Computed values

Ga₄Sb₂SnTe (space group I4̄2m, tetragonal) | r2SCAN+rVV10 | mass density 5.51 g/cm^3 | energy above the convex hull of competing phases 21 meV/atom | atomisation energy per atom 3.15 eV atom⁻¹
IrSb₂ (space group P2₁/c, monoclinic) | DFT (r2SCAN) | mass density 10.78 g/cm^3 | energy above the convex hull of competing phases -76 meV/atom | atomisation energy per atom 4.51 eV atom⁻¹ [experimental value: density = 10.98 g/cm³ (300 K)]
CdMg₂Se₃ (space group Cc, monoclinic) | DFT (r2SCAN) | mass density 4.07 g/cm^3 | energy above the convex hull of competing phases 4 meV/atom | atomisation energy per atom 3.24 eV atom⁻¹
AlCrNb (space group Amm2, orthorhombic) | DFT (r2SCAN) | mass density 6.34 g/cm^3 | energy above the convex hull of competing phases 111 meV/atom | atomisation energy per atom 4.66 eV atom⁻¹ | Fermi-level density of states 0.53 per eV per atom
LaNiAs2 (space group I-4m2) | DFT (r2SCAN) | mass density 7.03 g/cm^3 | energy above the convex hull of competing phases 42 meV/atom | atomisation energy per atom 4.61 eV atom⁻¹ | Fermi-level density of states 0.41 per eV per atom
Mn₂O₇Sc₂ (space group Fd3̄m, cubic) | r2SCAN+U | mass density 4.70 g/cm^3 | energy above the convex hull of competing phases -35 meV/atom
MnNa₂S₄Ti (space group P2/m, monoclinic) | DFT (r2SCAN) | mass density 3.07 g/cm^3 | energy above the convex hull of competing phases 9 meV/atom | atomisation energy per atom 4.13 eV atom⁻¹ | Fermi-level density of states 0.17 per eV per atom
CaCo₂Si₂ (space group I4/mmm, tetragonal) | DFT (r2SCAN) | mass density 4.81 g/cm^3 | energy above the convex hull of competing phases -48 meV/atom | atomisation energy per atom 4.72 eV atom⁻¹ | Fermi-level density of states 0.32 per eV per atom
stibnite Sb2S3 (space group Pnma) | rev-vdW-DF2 | mass density 4.61 g/cm^3 | energy above the convex hull of competing phases -72 meV/atom [experimental value: density = 4.627 g/cm³ (stibnite)]
Fe₄YZr (space group F4̄3m, cubic) | DFT (r2SCAN) | mass density 7.09 g/cm^3 | energy above the convex hull of competing phases 34 meV/atom | atomisation energy per atom 4.82 eV atom⁻¹ | Fermi-level density of states 0.31 per eV per atom
As₂V (space group C2/m, monoclinic) | DFT (r2SCAN) | mass density 6.95 g/cm^3 | energy above the convex hull of competing phases 7 meV/atom | atomisation energy per atom 3.90 eV atom⁻¹ | Fermi-level density of states 0.13 per eV per atom
Fe6AlGe (space group R-3m) | DFT (r2SCAN) | mass density 7.52 g/cm^3 | energy above the convex hull of competing phases 50 meV/atom | atomisation energy per atom 4.51 eV atom⁻¹ | Fermi-level density of states 0.93 per eV per atom
La₂O₅Sr₂ (space group Cmce, orthorhombic) | DFT (r2SCAN) | mass density 6.17 g/cm^3 | energy above the convex hull of competing phases 60 meV/atom | atomisation energy per atom 6.16 eV atom⁻¹
Li2CaGeO4 (space group I-42m) | DFT (r2SCAN) | mass density 3.66 g/cm^3 | energy above the convex hull of competing phases -15 meV/atom | atomisation energy per atom 5.01 eV atom⁻¹
GaNaTe₂ (space group R3̄m, rhombohedral) | r2SCAN+rVV10 | mass density 5.33 g/cm^3 | atomisation energy per atom 2.84 eV atom⁻¹ | Fermi-level density of states 0.239 per eV per atom
NY₃Zn (space group Pnma, orthorhombic) | DFT (r2SCAN) | mass density 5.41 g/cm^3 | energy above the convex hull of competing phases -30 meV/atom | atomisation energy per atom 4.70 eV atom⁻¹ | Fermi-level density of states 0.10 per eV per atom
CoNiTi₂ (space group P4/mmm, tetragonal) | DFT (r2SCAN) | mass density 6.63 g/cm^3 | energy above the convex hull of competing phases 40 meV/atom | atomisation energy per atom 5.03 eV atom⁻¹ | Fermi-level density of states 0.87 per eV per atom
Al2Ge2O7 (space group C2/c) | DFT (r2SCAN) | mass density 4.10 g/cm^3 | energy above the convex hull of competing phases 28 meV/atom | atomisation energy per atom 5.64 eV atom⁻¹
Cr₅GaSe₈ (space group C2/m, monoclinic) | DFT (r2SCAN) | mass density 5.32 g/cm^3 | energy above the convex hull of competing phases 69 meV/atom | atomisation energy per atom 3.63 eV atom⁻¹
MgPtO3 (space group R-3) | DFT (r2SCAN) | mass density 8.25 g/cm^3 | energy above the convex hull of competing phases 18 meV/atom | atomisation energy per atom 4.76 eV atom⁻¹
CuSe₈Ti₄ (space group P3̄m1, trigonal) | DFT (PBEsol) | mass density 5.77 g/cm^3 | energy above the convex hull of competing phases 0 meV/atom | Fermi-level density of states 0.44 per eV per atom
Bi₂IInSe₄ (space group Cmcm, orthorhombic) | r2SCAN+rVV10 | mass density 6.84 g/cm^3 | energy above the convex hull of competing phases 8 meV/atom | atomisation energy per atom 3.03 eV atom⁻¹
Mg₆O₈Ru (space group Fm3̄m, cubic) | DFT (r2SCAN) | mass density 4.13 g/cm^3 | energy above the convex hull of competing phases 38 meV/atom | atomisation energy per atom 5.20 eV atom⁻¹
FeNdSi₃ (space group I4mm, tetragonal) | r2SCAN+rVV10 | mass density 5.79 g/cm^3 | energy above the convex hull of competing phases 54 meV/atom | Fermi-level density of states 0.38 per eV per atom